Calculated properties

Q: What does r²SCAN give for an O atom (bonded to 1 In, 1 Ga and 1 Zn; 2.87 Å from the defect) at interstitial H (charge -1; as H on metal; nearest metals Ga at 1.6 Å, Ga at 1.8 Å, Ga at 2.6 Å, Zn at 2.7 Å and Zn at 3.4 Å) in a-InGaZnO4 (low density, 5.24 g/cc) (remark: not checked against measurements; a learned potential made the glass; usually not the lowest form at this charge; without the cell's charged background, about 0.2 eV higher per unit of positive charge; with the core hole its sign may differ)?
A: The initial-state contribution to the O 1s binding energy shift from the average over O atoms in the defect-free film is -0.36 eV and the initial-state oxygen 1s core-electron binding energy minus that of the same atom without the defect is 0.05 eV.